DFT results

| Crystal | Space group | Method | Result |
|---|---|---|---|
| Cs2UO2Br4 | P21/c, no. 14 | r2SCAN+rVV10 | mean phonon frequency (Cs) 55 cm-1; mean phonon frequency (U) 130 cm-1; mean phonon frequency (O) 409 cm-1; mean phonon frequency (Br) 91 cm-1 |
| cobalt platinum oxide Co2Pt2O7 | Fd-3m, no. 227 | r2SCAN+U | mean phonon frequency (Co) 176 cm-1; mean phonon frequency (Pt) 208 cm-1; mean phonon frequency (O) 474 cm-1 |
| magnesium zinc telluride MgZnTe2 | Pna21, no. 33 | r2SCAN+rVV10 | mean phonon frequency (Mg) 230 cm-1; mean phonon frequency (Zn) 135 cm-1; mean phonon frequency (Te) 104 cm-1 |
| magnesium copper phosphide MgCuP | Pnma, no. 62 | r2SCAN | mean phonon frequency (Mg) 225 cm-1; mean phonon frequency (Cu) 119 cm-1; mean phonon frequency (P) 267 cm-1 |
| cadmium zinc selenide CdZnSe2 | R3m, no. 160 | r2SCAN+rVV10 | mean phonon frequency (Cd) 105 cm-1; mean phonon frequency (Zn) 136 cm-1; mean phonon frequency (Se) 155 cm-1 |
| Ir4Si5 | P21/m | r2SCAN | mean phonon frequency (Ir) 137 cm-1; mean phonon frequency (Si) 345 cm-1 |
| lithium palladium gallium fluoride LiPdGaF6 | P-31c, no. 163 | r2SCAN | mean phonon frequency (Li) 372 cm-1; mean phonon frequency (Pd) 160 cm-1; mean phonon frequency (Ga) 257 cm-1; mean phonon frequency (F) 312 cm-1 |
| Ca2InRuO6 | P21/c | r2SCAN | mean phonon frequency (Ca) 210 cm-1; mean phonon frequency (In) 178 cm-1; mean phonon frequency (Ru) 266 cm-1; mean phonon frequency (O) 408 cm-1 |